compound  system  theory  remark  result
amorphous SiBCN with 8% H (modelled as Si28B24N54C8H10)  one Kr atom, at one cell's bottleneck, in a ring of 5 Si, 2 B, 2 C and 5 N atoms, centred 1.85 Å from the nearest atom of the undisturbed glass, closest contact Kr to B 2.52 Å  r²SCAN+rVV10  not checked against measurements; the glass is a bond-switching model  barrier to permeation (highest point of the easiest path through the glass, relative to the free gas) 2.01 eV; barrier to diffusion (highest point of the easiest path through the glass, relative to the lowest site) 2.42 eV; zero-point correction to the barrier to permeation 0.02 eV
hydrogen-free silicon oxycarbide glass with 9 atomic percent carbon (simulated as Si42C10O64)  one CH4 molecule, at one cell's bottleneck, in a ring of 12 Si, 1 C and 11 O atoms, centred 2.7 Å from the nearest atom of the undisturbed glass, closest contact H to O 2.16 Å  rev-vdW-DF2 on r²SCAN+rVV10 geometries  not checked against measurements; the glass is a bond-switching model  barrier to permeation (highest point of the easiest path through the glass, relative to the free gas) 0.09 eV; barrier to diffusion (highest point of the easiest path through the glass, relative to the lowest site) 0.44 eV